Compound & Space group & Functional & Calculated energy band gap [eV] \\
\hline
cubic Fr2LuAgF6 & Fm-3m & HSE06 & 5.13 \\
tetragonal Ti2TaP2 & P4/mbm & r2SCAN & 0.00 \\
monoclinic Mg2NiTa2O8 & C2/c & HSE06 & 4.92 \\
yellow-phase CsSnI3 & Pnma & HSE06 & 2.68 \\